Computed values

ZnTa2O6 (C2/m) by PBEsol+U (remark: doubtful) -> reciprocal of the direction-averaged inverse hole effective mass 1.978 m₀
RbKSrCr2O8 (R3m) by r2SCAN meta-GGA (remark: doubtful) -> reciprocal of the direction-averaged inverse hole effective mass 2.782 m₀
Mg2CdHgZn2Te6 (C2) by AM05 -> reciprocal of the direction-averaged inverse hole effective mass 0.245 m₀, mixing energy relative to MgHgZnTe3 and MgCdZnTe3 in the Imm2 structure 0.494 meV atom⁻¹
SnZnS2 (Cm), sheet, N = 2 layers by DFT-LDA -> reciprocal of the direction-averaged inverse hole effective mass 4.149 m₀
NaCoNi2O6 (C2/m) by TASK (remark: doubtful) -> reciprocal of the direction-averaged inverse hole effective mass 6.662 m₀
CdAlCl4 (P-1) by HSE06+D3 (remark: doubtful) -> reciprocal of the direction-averaged inverse hole effective mass 3.089 m₀
Cd2Zn6SeSTe6 (Cm) by DFT (PBEsol) -> reciprocal of the direction-averaged inverse hole effective mass 0.185 m₀, mixing energy relative to CdZn3SeTe3 and CdZn3STe3 in the R3m structure -0.230 meV atom⁻¹
ZrAuGa (F-43m) by DFT (PBEsol) (remark: doubtful) -> reciprocal of the direction-averaged inverse hole effective mass 0.273 m₀
Cs2HgClBr3 (Immm) by PBEsol+D3(BJ) -> reciprocal of the direction-averaged inverse hole effective mass 0.726 m₀
BiSbSe2Te (R3m) by r2SCAN+D4 -> reciprocal of the direction-averaged inverse hole effective mass 0.306 m₀
KNa4I5 (Immm) by r2SCAN meta-GGA -> reciprocal of the direction-averaged inverse hole effective mass 0.906 m₀
SnGeBi4Te8 (Cm) by r2SCAN+D3(BJ) (remark: doubtful: the gap is so narrow that the bands may be inverted) -> reciprocal of the direction-averaged inverse hole effective mass 0.421 m₀
Al4SnSiTe2 (I-4) by TASK -> reciprocal of the direction-averaged inverse hole effective mass 0.283 m₀
MgZnS2 (Cm) by DFT-LDA -> reciprocal of the direction-averaged inverse hole effective mass 0.491 m₀
Zr2TiS4Se2 (Cm), sheet, thickness 1 layer by optB88-vdW -> reciprocal of the direction-averaged inverse hole effective mass 0.282 m₀
ZnGa4As4S (R3m) by optB86b-vdW -> reciprocal of the direction-averaged inverse hole effective mass 0.089 m₀
Hf2Pt2AlSb (I-42d) by HLE16 -> reciprocal of the direction-averaged inverse hole effective mass 0.844 m₀
Rb3RhCl5F (Cm) by HLE17 (remark: doubtful) -> reciprocal of the direction-averaged inverse hole effective mass 8.148 m₀
GaAlPSb (Cm) by r2SCAN+rVV10 -> reciprocal of the direction-averaged inverse hole effective mass 0.259 m₀
LaY3Cu4S4Te4 (P1) by r2SCAN meta-GGA -> reciprocal of the direction-averaged inverse hole effective mass 0.421 m₀, Voigt–Reuss–Hill shear modulus 31.02 GPa, Young's modulus (Voigt–Reuss–Hill average) 80.60 GPa, mixing energy relative to YCuSTe and LaCuSTe in the P21/c structure 2.527 meV atom⁻¹, Poisson's ratio from the Hill-averaged bulk and shear moduli 0.299, polycrystalline longitudinal sound velocity 4.227 km s⁻¹
γ-Mg2GeO4 by revTPSS -> reciprocal of the direction-averaged inverse hole effective mass 0.870 m₀
AuAlS2 (P42/m) by mTASK -> reciprocal of the direction-averaged inverse hole effective mass 0.983 m₀
In2Al5GaP6Sb2 (Cm) by r2SCAN meta-GGA -> reciprocal of the direction-averaged inverse hole effective mass 0.288 m₀, mixing energy relative to InGa3P3Sb and InAl3P3Sb in the P3m1 structure 4.894 meV atom⁻¹
Ge2Bi2S5 (P-3m1) by mTASK (remark: doubtful) -> reciprocal of the direction-averaged inverse hole effective mass 0.399 m₀
GeTiO4 (Pmmm) by DFT (PBEsol) -> reciprocal of the direction-averaged inverse hole effective mass 1.680 m₀
In2MnHfTiS6 (C2) by r2SCAN meta-GGA (remark: doubtful: the gap is so narrow that the bands may be inverted) -> reciprocal of the direction-averaged inverse hole effective mass 0.318 m₀
Ti2Pd2AlSb (I-42d) by r2SCAN meta-GGA (remark: doubtful) -> reciprocal of the direction-averaged inverse hole effective mass 1.157 m₀
Ba4AsBr5 (Immm) by WC -> reciprocal of the direction-averaged inverse hole effective mass 2.479 m₀
Mg2Zn5Hg3S6Se4 (C2) by DFT (PBEsol) -> reciprocal of the direction-averaged inverse hole effective mass 0.271 m₀, mixing energy relative to MgZn4S3Se2 and MgHg4S3Se2 in the I-4m2 structure 1.583 meV atom⁻¹
PdSeO3 (C2/m), sheet, 2 layers by r2SCAN+rVV10 -> reciprocal of the direction-averaged inverse hole effective mass 1.212 m₀
Na3AsS4 (Pmn21) by r2SCAN meta-GGA (remark: doubtful) -> reciprocal of the direction-averaged inverse hole effective mass 2.845 m₀
AgAlSTe (Cc) by r2SCAN meta-GGA -> reciprocal of the direction-averaged inverse hole effective mass 0.419 m₀, Voigt–Reuss–Hill shear modulus 19.13 GPa, Young's modulus (Voigt–Reuss–Hill average) 51.52 GPa, Poisson's ratio from the Hill-averaged bulk and shear moduli 0.347, polycrystalline longitudinal sound velocity 4.130 km s⁻¹, aggregate shear-wave velocity V_S 1.999 km s⁻¹